[transition-state theory on r2SCAN+rVV10] amorphous SiO2 with a methylated surface, used as a model of SiOCH, having 2.8 Si-CH3 and 1.4 OH per square nanometer, reaction O-H* + HBpin → O-B(pin)* + H2 (HBpin = pinacolborane), 1.45 nm² cell, gas at 10 Pa (remark: this method missed its lab check on sticking probabilities; one patch of a glass that a learned potential made; the slab may have a lower form): Arrhenius activation energy of the surface reaction starting from the adsorbed state at 250 °C = 1.55 eV, log10 of the first-order pre-exponential factor for reaction of the adsorbed species in s⁻¹ at 250 °C = 12.5, lg(k/s⁻¹) for the reaction starting from the adsorbed state, 250 °C = -2.5, log10 of the rate constant of the reverse reaction in s⁻¹ at 250 °C = -11.8, log10 of the fraction of impinging molecules that react at 250 °C = -13.5
[transition-state theory on optB88-vdW//r2SCAN+rVV10] bare (110) face of tungsten, reaction Mo(NMe2)4 → Mo(NMe2)3* + NMe2* (Mo(NMe2)4 = tetrakis(dimethylamido)molybdenum), 1.13 nm² cell, gas at 10 Pa (remark: r2SCAN+rVV10 missed its lab check on sticking probabilities; a higher saddle may lie on the way; a lower, reacted state exists; other bonds change too; the adsorbed molecule has a nearly broken bond): Arrhenius activation energy of the surface reaction starting from the adsorbed state at 250 °C = 0.04 eV, lg(k/s⁻¹) for the reaction starting from the adsorbed state, 250 °C = 12.6
[transition-state theory on r2SCAN+rVV10] bare Ru(0001), reaction Hf(NMe2)4 → C8H23HfN4* + H* (by C-H scission; Hf(NMe2)4 = tetrakis(dimethylamido)hafnium) at a full inhibitor layer of hexanethiol (bound by HexSH → C6H13S* + ½ H2; 5.7 per nm²), 1.57 nm² cell, gas at 10 Pa (remark: not checked against measurements; from a constrained structure, not a true saddle; with estimated vibrations): Arrhenius activation energy of the surface reaction starting from the adsorbed state at 250 °C = 6.73 eV, log10 of the first-order pre-exponential factor for reaction of the adsorbed species in s⁻¹ at 250 °C = 8.6, lg(k/s⁻¹) for the reaction starting from the adsorbed state, 250 °C = -56.2, log10 of the fraction of impinging molecules that react at 250 °C = -71.7
[transition-state theory on r2SCAN+rVV10] TiN(111), with a full layer of O in the places of the next N, and H on one O in three, reaction Ru(chd)(CO)3 → Ru(chd)(CO)2* + CO (Ru(chd)(CO)3 = tricarbonyl(1,3-cyclohexadiene)ruthenium), 0.93 nm² cell, gas at 10 Pa (remark: this method missed its lab check on sticking probabilities): Arrhenius activation energy of the surface reaction starting from the adsorbed state at 250 °C = 1.70 eV, log10 of the first-order pre-exponential factor for reaction of the adsorbed species in s⁻¹ at 250 °C = 14.6, lg(k/s⁻¹) for the reaction starting from the adsorbed state, 250 °C = -1.8, log10 of the rate constant of the reverse reaction in s⁻¹ at 250 °C = 7.6, log10 of the fraction of impinging molecules that react at 250 °C = -12.4
[transition-state theory on optB88-vdW//r2SCAN+rVV10] bare (111) face of platinum, reaction Mo(C6H6)2 → C12H11Mo* + H* (by C-H scission), 1.07 nm² cell, gas at 10 Pa (remark: r2SCAN+rVV10 missed its lab check on sticking probabilities; crowded by its periodic images; its electronic state is in doubt; the adsorbed molecule has a nearly broken bond): Arrhenius activation energy of the surface reaction starting from the adsorbed state at 250 °C = 1.30 eV, lg(k/s⁻¹) for the reaction starting from the adsorbed state, 250 °C = 1.4
[transition-state theory on HSE06-D3(BJ)//r2SCAN+rVV10] a-Al2O3 with an OH site density of 7.2 sites/nm², reaction OH* + OctSH → C8H17S* + H2O (OctSH = 1-octanethiol), 2.22 nm² cell, gas at 10 Pa (remark: r2SCAN+rVV10 missed its lab check on sticking probabilities; a lower path may exist; one patch of a glass that a learned potential made; the slab has a lower form): Arrhenius activation energy of the surface reaction starting from the adsorbed state at 250 °C = 1.06 eV, lg(k/s⁻¹) for the reaction starting from the adsorbed state, 250 °C = 1.9, log10 of the rate constant of the reverse reaction in s⁻¹ at 250 °C = 11.4, log10 of the fraction of impinging molecules that react at 250 °C = -5.1
[transition-state theory on optB88-vdW//r2SCAN+rVV10] bare (110) face of molybdenum, reaction MoCp2H2 → C10H11Mo* + H* (by C-H scission; MoCp2H2 = bis(cyclopentadienyl)dihydridomolybdenum) at a full inhibitor layer of acetylacetone (enol) (bound by Hacac → C5H7O2* + ½ H2; 3.3 per nm²), 1.54 nm² cell, gas at 10 Pa (remark: not checked against measurements; a higher saddle may lie on the way; with estimated vibrations): Arrhenius activation energy of the surface reaction starting from the adsorbed state at 250 °C = 3.58 eV, lg(k/s⁻¹) for the reaction starting from the adsorbed state, 250 °C = -22.6, log10 of the fraction of impinging molecules that react at 250 °C = -33.7
[transition-state theory on optB88-vdW//r2SCAN+rVV10] bare (111) face of copper, reaction HfCp(NMe2)3 → Hf(C5H5)(NMe2)2* + NMe2* (HfCp(NMe2)3 = (cyclopentadienyl)tris(dimethylamido)hafnium) at a full inhibitor layer of benzotriazole (bound by benzotriazole → C6H4N3* + ½ H2; 4.7 per nm²), 1.48 nm² cell, gas at 10 Pa (remark: not checked against measurements; a surface atom is drawn up, over an unknown barrier; from a constrained structure, not a true saddle; with estimated vibrations): Arrhenius activation energy of the surface reaction starting from the adsorbed state at 250 °C = 3.45 eV, lg(k/s⁻¹) for the reaction starting from the adsorbed state, 250 °C = -23.4, log10 of the fraction of impinging molecules that react at 250 °C = -35.7
[transition-state theory on HSE06-D3(BJ)//r2SCAN+rVV10] hydroxylated monoclinic ZrO2(-111), with 4.5 bridging OH per nm², reaction C5H7O2* + H2 → Hacac + H* at a full inhibitor layer of acetylacetone (enol) (bound by Hacac + OH* → C5H7O2* + H2O; 3.0 per nm²), 1.33 nm² cell, gas at 10 Pa (remark: r2SCAN+rVV10 missed its lab check on layers' densities and losses): Arrhenius activation energy of the surface reaction starting from the adsorbed state at 250 °C = 2.22 eV, lg(k/s⁻¹) for the reaction starting from the adsorbed state, 250 °C = -9.6, log10 of the rate constant of the reverse reaction in s⁻¹ at 250 °C = 11.7, log10 of the fraction of impinging molecules that react at 250 °C = -23.9
[transition-state theory on rev-vdW-DF2//r2SCAN+rVV10] a-HfO2 with an OH site density of 6.7 sites/nm², reaction [C5H9O2]* + HfCp(NMe2)3 → NMe2* + [C5H9O2]Hf(C5H5)(NMe2)2* (HfCp(NMe2)3 = (cyclopentadienyl)tris(dimethylamido)hafnium) at a full inhibitor layer of pivalic acid (bound by tBuCOOH + OH* → C5H9O2* + H2O; 3.3 per nm²), less one molecule per cell,, 1.19 nm² cell, gas at 10 Pa (remark: not checked against measurements; an unconfirmed saddle; one patch of a glass that a learned potential made; with estimated vibrations): Arrhenius activation energy of the surface reaction starting from the adsorbed state at 250 °C = 2.06 eV, lg(k/s⁻¹) for the reaction starting from the adsorbed state, 250 °C = -10.4, log10 of the fraction of impinging molecules that react at 250 °C = -22.0
[transition-state theory on rev-vdW-DF2//r2SCAN+rVV10] Si(100)-(2×1):H with one H per dimer atom, reaction Si-H* + BCl3 → Si-Cl* + BHCl2, 1.18 nm² cell, gas at 10 Pa (remark: this method missed its lab check on sticking probabilities): Arrhenius activation energy of the surface reaction starting from the adsorbed state at 250 °C = 0.56 eV, lg(k/s⁻¹) for the reaction starting from the adsorbed state, 250 °C = 6.2, log10 of the rate constant of the reverse reaction in s⁻¹ at 250 °C = 6.4, log10 of the fraction of impinging molecules that react at 250 °C = -7.7
[transition-state theory on HSE06-D3(BJ)//r2SCAN+rVV10] OH/NH-covered β-Si3N4(0001), with 6.0 OH nm⁻² and 6.0 NH nm⁻², reaction O-H* + HfCl4 → O-HfCl3* + HCl at a full inhibitor layer of (dimethylamino)trimethylsilane (bound by SiMe3(NMe2) + H* → SiC3H9* + C2H7N; 2.0 per nm²), less one molecule per cell,, 1.50 nm² cell, gas at 10 Pa (remark: not checked against measurements; from a constrained structure, not a true saddle; the slab has a lower form; with estimated vibrations): Arrhenius activation energy of the surface reaction starting from the adsorbed state at 250 °C = 1.59 eV, lg(k/s⁻¹) for the reaction starting from the adsorbed state, 250 °C = -2.2, log10 of the fraction of impinging molecules that react at 250 °C = -1.2
[transition-state theory on HSE06-D3(BJ)//r2SCAN+rVV10] amorphous TiO2 with 4.1 OH per nm², reaction O-H* + MoF6 → O-MoF5* + HF (with that O pulled off the surface in the product's settled form), 1.46 nm² cell, gas at 10 Pa (remark: r2SCAN+rVV10 missed its lab check on sticking probabilities; a higher saddle may lie on the way; an unconfirmed saddle; one patch of a glass that a learned potential made; with estimated vibrations): Arrhenius activation energy of the surface reaction starting from the adsorbed state at 250 °C = 0.58 eV, lg(k/s⁻¹) for the reaction starting from the adsorbed state, 250 °C = 8.6, log10 of the rate constant of the reverse reaction in s⁻¹ at 250 °C = 10.6, log10 of the fraction of impinging molecules that react at 250 °C = -2.5
[transition-state theory on rev-vdW-DF2//r2SCAN+rVV10] amorphous WO3 with 4.1 OH per nm² (a model of tungsten's native oxide), reaction O-H* + MoO2Cl2 → O-MoO2Cl* + HCl, 1.46 nm² cell, gas at 10 Pa (remark: this method missed its lab check on sticking probabilities; a lower path may exist; one patch of a glass that a learned potential made; other bonds change too): Arrhenius activation energy of the surface reaction starting from the adsorbed state at 250 °C = 0.33 eV, lg(k/s⁻¹) for the reaction starting from the adsorbed state, 250 °C = 8.8, log10 of the rate constant of the reverse reaction in s⁻¹ at 250 °C = 10.9, log10 of the fraction of impinging molecules that react at 250 °C = -4.0
[transition-state theory on r2SCAN+rVV10] clean C54-TiSi2(001) surface, reaction Ru(dmbd)(CO)3 → C9H9O3Ru* + H* (by C-H scission; Ru(dmbd)(CO)3 = tricarbonyl(2,3-dimethylbutadiene)ruthenium), 1.57 nm² cell, gas at 10 Pa (remark: this method missed its lab check on sticking probabilities; other bonds change too; the slab has a lower form): Arrhenius activation energy of the surface reaction starting from the adsorbed state at 250 °C = 1.04 eV, log10 of the first-order pre-exponential factor for reaction of the adsorbed species in s⁻¹ at 250 °C = 11.5, lg(k/s⁻¹) for the reaction starting from the adsorbed state, 250 °C = 1.5, log10 of the rate constant of the reverse reaction in s⁻¹ at 250 °C = 9.3, log10 of the fraction of impinging molecules that react at 250 °C = 0.0
[transition-state theory on optB88-vdW//r2SCAN+rVV10] AlN(0001) fully covered by NH2 and NH3 in a 3:1 ratio, one per top Al site, reaction N-H* + Ru(acac)3 → N-Ru(acac)2* + Hacac (Ru(acac)3 = tris(acetylacetonato)ruthenium), 1.00 nm² cell, gas at 10 Pa (remark: r2SCAN+rVV10 missed its lab check on sticking probabilities; a higher saddle may lie on the way; crowded by its periodic images; the polar slab has an unscreened field): Arrhenius activation energy of the surface reaction starting from the adsorbed state at 250 °C = 1.08 eV, lg(k/s⁻¹) for the reaction starting from the adsorbed state, 250 °C = 1.5, log10 of the rate constant of the reverse reaction in s⁻¹ at 250 °C = 11.0, log10 of the fraction of impinging molecules that react at 250 °C = -9.1